Computed values

compound  space group  theory  bulk modulus [GPa]
Mn2Co4InSn  R-3m  r²SCAN  148